First-principles data

With HSE06, we obtain for P at the Se position (PSe) in γ-indium monoselenide (3a site, CN = 3 (In), d_avg = 2.65 Å) (remark: not checked against measurements) a highest stable charge of 0.00 e and a lowest stable charge of -1 e.

Calculations on Ta in an interstitial position (Ta_i) in rhombohedral antimony telluride with HSE06 (remark: a lower state may be missing; a charge may not be stable; a further charge may be stable; this method missed its lab check) yield a highest stable charge of 3 e and a lowest stable charge of -1 e.

Calculations on Sb at the In position (SbIn) in ordered In0.75Al0.25As (P-43m, #215) (ordered alloy) with DD-RSH-CAM yield a highest stable charge of 2 e and a lowest stable charge of 0.00 e.

With r2SCAN+rVV10 with HSE06 band edges, we obtain for Mg in an interstitial position (Mg_i) in 3R-molybdenum disulfide (remark: a lower state may be missing; a further charge may be stable) a highest stable charge of 2 e and a lowest stable charge of 0.00 e.

Calculations on Sn at the Y position (SnY) in orthorhombic yttrium fluoride with HSE06 (remark: this method missed its lab check) yield a highest stable charge of 1 e.

With DD-RSH-CAM, we obtain for B at the O position (BO) in ferroelectric lithium niobate (R3c, #161) (remark: a further charge may be stable) a highest stable charge of 5 e and a lowest stable charge of -3 e.

With DD-RSH-CAM, we obtain for substitutional Rh (RhC) in C (carbon) (Fd-3m, #227) a highest stable charge of 1 e and a lowest stable charge of -1 e.

With DD-RSH-CAM, we obtain for Fe at the C position (FeC) in 3C-silicon carbide (remark: a further charge may be stable; this method missed its lab check) a highest stable charge of 3 e and a lowest stable charge of 0.00 e.

Calculations on B on S's site in 2H-WS2 (P63/mmc) with HSE06 yield a highest stable charge of 0.00 e and a lowest stable charge of -1 e.

Calculations on N in an interstitial position (N_i) in ordered PbZr0.5Ti0.5O3 (R3m, #160) with DD-RSH-CAM (remark: a lower state may be missing; a further charge may be stable; this method missed its lab check) yield a highest stable charge of 3 e.

With HSE06, we obtain for H at the O position (HO) in anatase (titanium dioxide) (remark: a further charge may be stable; this method missed its lab check) a highest stable charge of 1 e and a lowest stable charge of 0.00 e.

With r2SCAN with HSE06 band edges, we obtain for interstitial Ti in rhombohedral YOF (R-3m) (remark: a lower state may be missing; a further charge may be stable) a highest stable charge of 4 e and a lowest stable charge of 0.00 e.